Computed values

formula	space group	system	method	result
BaAlGe	P-6m2	-	DFT-LDA	volume 27 Å3/atom
LuDyFe4	F-43m	(001) plane strained biaxially by -1.2%	GGA-PBEsol	total magnetic moment per atom 0.1 Bohr magnetons per atom